We ran r2SCAN+U+rVV10 on Mn3Br7Cl [P3m1] and found that its Mn–Cl nearest-neighbor distance is 2.56 angstrom and its Mn–Br nearest-neighbor distance is 2.57 angstrom.
We ran r²SCAN on monoclinic rubidium thorium technetium nitride RbThTcN₄ [P2₁/m] and found that its energy offset between the first and second valence bands is 0.00 eV.
We ran r²SCAN on tetragonal intermetallic MnAg₄Au₅ [P4/mmm] and found that its Mn–Au nearest-neighbor distance is 2.81 angstrom and its Ag–Au nearest-neighbor distance is 2.84 angstrom.
When monoclinic rubidium cobalt iodide Rb₂CoI₄ [P2₁/m] is calculated with r2SCAN+U+rVV10, the shear modulus of elasticity is 4.6 GPa, the Young's modulus (Y) is 12.2 GPa, the Poisson's ratio is 0.32, the ρ is 4.16 g/cm³, the hydrostatic bulk modulus is 11.3 GPa and the Ranganathan–Ostoja-Starzewski anisotropy index is 3.8. In the lab, it shows a density of 4.02 g/cm³ (Sr2GeS4 type, single crystal, measured density).
When Cs3CrH6 [Fm-3m] is calculated with r²SCAN, the AFM ordering temperature (T_N) is 4.3 K, the T_MF is 5.8 K, the Weiss temperature θ_W is -7.3 K and the magnon energy bandwidth is 1.1 meV.
When monoclinic RbAm₂SbS₈ [Cm] is calculated with HSE, the calculated minimum direct band gap is 0.31 eV.
We ran r²SCAN on Ca4Y3S8 [C2/m] and found that its average Bader volume per Ca atom is 12.9 Å³, its average Bader volume per Y atom is 15.1 Å³ and its average Bader volume per S atom is 31.6 Å³.
When rhombohedral lanthanum silver aluminum germanide LaAgAl₄Ge₂ [R3̄m] is calculated with r²SCAN, the reflectance dip wavelength is 400 nm and the reflectivity at the dip wavelength is 46 %.
We ran r²SCAN on Sr2In2Sn [C2/m] and found that its spectral reflectance R(λ) at 450 nm is 49 %, its spectral reflectance R(λ) at 550 nm is 50 %, its spectral reflectance R(λ) at 633 nm is 51 % and its spectral reflectance R(λ) at 650 nm is 51 %.
When tetragonal calcium nickel aluminum silicide CaNiAlSi₂ [I4̄m2] is calculated with r²SCAN, the unscreened free-carrier plasma energy ħω_p is 4.31 eV, the lowest bare plasma energy over all polarisations is 3.57 eV, the lowest bulk plasmon energy is 16.17 eV, the interband threshold energy E_ib is 0.32 eV, the solar energy absorption of an opaque layer is 51 % and the T_lum (film thickness 10 nm) is 28 %.
We ran r2SCAN+U on Co2P2O7·2H2O [P21/c] and found that its bulk elastic modulus is 73 GPa.
When monoclinic BaScBS₄ [P2₁/m] is calculated with r²SCAN, the n-type DOS effective mass is 1.8 m0, the conduction-band effective DOS at 300 K is 5.9e+19 per cm³, the gap to the next-higher conduction band is 0.38 eV, the hole effective mass m_h* is 0.91 m0, the density-of-states mass m_d* for holes is 1.7 m0 and the N_v at 300 K is 5.6e+19 per cm³.
When Sr3Pd4In2 [C2/m] is calculated with r²SCAN, the CIELAB lightness is 79, the redness (a*) is 1, the colour coordinate b* is 10 and the CIELAB chroma is 10.
We ran r²SCAN on Sc3Sn7 [Cmmm] and found that its calculated E_gap with SO coupling is 0.00 eV.
We ran r2SCAN+rVV10 on Fr2K2OI2 [I4/mmm] and found that its conduction-band effective mass parallel to the ab plane is 0.32 m0 and its conduction-band effective mass along c is 0.34 m0.
We ran r²SCAN on NdMgNi4 [F-43m] and found that its volume per atom is 14.5 Å³ per atom.
We ran r2SCAN+rVV10 shifted to the HSE06 gap on orthorhombic NpI₂Cl₃ [Imm2] and found that its calculated energy difference ΔE (absorption onset minus band gap) is 0.11 eV, its direct absorption onset at α = 10 μm⁻¹ is 0.93 eV and its ideal PCE at 0.5 μm absorber thickness (direct transitions only) is 18.6 %.
When monoclinic MgZn₂SeO₆ [C2/c] is calculated with r2SCAN shifted to the HSE06 gap, the long-wavelength refractive index is 1.91, the optical permittivity ε_opt is 3.64, the refractive index at 589 nm is 1.95, the Δn (long-wavelength limit) is 0.008, the 589 nm birefringence is 0.007 and the Abbe value is 27.
When tetragonal intermetallic CaNi₁₂ [I4/mmm] is calculated with r²SCAN, the partial DOS of Ca 3d states at E_F per eV and Ca atom is 0.12 and the partial DOS of Ni 3d states at E_F per eV and Ni atom is 1.20.
We ran r²SCAN on Th4Pt3Au [Imm2] and found that its DOS(E_F) is 0.64 per eV per atom.
When MnNi4Pt [Cmmm] is calculated with r²SCAN, the calculated E_g is 0.00 eV.
We ran r²SCAN on cubic intermetallic Sc₂CuAl [Fm3̄m] and found that its imaginary dielectric function ε_2 (interband only) at 3 eV is 11 and its imaginary dielectric function ε_2 (interband only) at 5 eV is 8.9.
We ran r2SCAN+rVV10 on trigonal lithium lead neptunium bromide LiPbNpBr₆ [P3̄1c] and found that its Np atomic magnetic moment μ(Np) is 3.76 μB.
We ran r²SCAN on monoclinic indium gallium sulfide In₅GaS₆ [P2₁/m] and found that its n-type DOS effective mass is 0.60 m0, its conduction-band effective DOS at 300 K is 1.2e+19 per cm³, its gap to the next-higher conduction band is 0.18 eV, its hole effective mass m_h* is 0.62 m0, its density-of-states mass m_d* for holes is 0.92 m0 and its N_v at 300 K is 2.2e+19 per cm³.